Calculated properties

When the reaction 31 NiCp2(g) + 6 Si2Cl6(g) + 49 H2(g) → Ni31Si12(s) + 62 CpH(g) + 36 HCl(g) is calculated with ωB97M-V with measured sublimation enthalpies and rev-vdW-DF2's formation energy of the solid (remark: this method missed its lab check), the reaction enthalpy at 298 K is -18.73 eV.
We ran ωB97M-V with measured sublimation enthalpies and rev-vdW-DF2's formation energy of the solid on the reaction Co(tmeda)Cl2(g) + 3 SiH3N(CH3)2(g) → CoSi2(s) + tmeda(g) + 3 CH3NCH2(g) + SiCl2(g) + 6 H2(g) (tmeda: tetramethylethylenediamine) (remark: this method missed its lab check) and found that its reaction enthalpy at 298 K is 3.74 eV.
When the Mo(C6H6)2(g)/Si2H6(g) process that deposits one formula unit of solid MoSi2 and evolves 2 C6H6(g) and 3 H2(g) is calculated with ωB97M-V with measured sublimation enthalpies and rev-vdW-DF2's formation energy of the solid (remark: this method missed its lab check), the reaction enthalpy at 298 K is -4.07 eV.
We ran ωB97M(2) with measured sublimation enthalpies on the reaction Ir(acac)(CO)2(g) + 19/2 O3(g) → Ir(s) + 3 CO2(g) + 4 CO(g) + 19/2 O2(g) + 7/2 H2O(g) (acac: acetylacetonate) (remark: the same calculation in ωB97M-V missed its lab check) and found that its reaction enthalpy at 298 K is -35.25 eV.
We ran ωB97M-V with measured sublimation enthalpies on the reaction 1/3 Ru3(CO)12(g) → Ru(s) + 4 CO(g) (remark: this method missed its lab check) and found that its reaction enthalpy at 298 K is 1.38 eV.
When the reaction Ru(acac)2(CO)2(g) + 3/2 [Al(N(CH3)2)3]2(g) → RuAl(s) + 2 Al(N(CH3)2)2(acac)(g) + 5 CH3NCH2(g) + 2 CO(g) + 5/2 H2(g) (acac: acetylacetonate) is calculated with ωB97M(2) with measured sublimation enthalpies and rev-vdW-DF2's formation energy of the solid (remark: the same calculation in ωB97M-V missed its lab check), the reaction enthalpy at 298 K is 6.29 eV.
When the reaction Nb(N(CH3)2)5(g) + 2 SiH3N(CH3)2(g) → NbSi2(s) + 7 CH3NCH2(g) + 13/2 H2(g) is calculated with CCSD(T) with measured sublimation enthalpies and rev-vdW-DF2's formation energy of the solid, the reaction enthalpy at 298 K is 5.99 eV.
When the reaction 1/2 [RhCl(CO)2]2(g) + 4/3 SiH3CH3(g) → RhSi(s) + 1/3 SiHCl3(g) + 2 CO(g) + 11/6 H2(g) + 4/3 CH3(g) is calculated with CCSD(T) with measured sublimation enthalpies and rev-vdW-DF2's formation energy of the solid, the reaction enthalpy at 298 K is 0.96 eV.
When the reaction Rh(C2H4)2Cp(g) + 9 HCOOH(g) → Rh(s) + 18 CO(g) + 31/2 H2(g) is calculated with ωB97M-V with measured sublimation enthalpies (remark: this method missed its lab check), the reaction enthalpy at 298 K is 12.89 eV.
We ran ωB97M(2) with measured sublimation enthalpies and rev-vdW-DF2's formation energy of the solid on the reaction 2 RhH(PF3)4(g) + 9 Al(CH3)3(g) + 7/2 H2(g) → Rh2Al9(s) + 8 PF3(g) + 18 CH3(g) + 9 CH4(g) (remark: the same calculation in ωB97M-V missed its lab check) and found that its reaction enthalpy at 298 K is 25.28 eV.
We ran CCSD(T) with measured sublimation enthalpies on the reaction Mo((CH3)3CN)2Cl2(g) + 4 (CH3)3CNH2(g) → Mo(s) + 6 HCN(g) + 18 CH3(g) + 2 HCl(g) and found that its reaction enthalpy at 298 K is 41.93 eV.
When the reaction Ti(N(CH3)2)2Cl2(g) + 3/2 Si2H6(g) → TiSi2(s) + 2 CH3NCH2(g) + SiCl2(g) + 11/2 H2(g) is calculated with ωB97M(2) with measured sublimation enthalpies and rev-vdW-DF2's formation energy of the solid (remark: the same calculation in ωB97M-V missed its lab check), the reaction enthalpy at 298 K is 3.09 eV.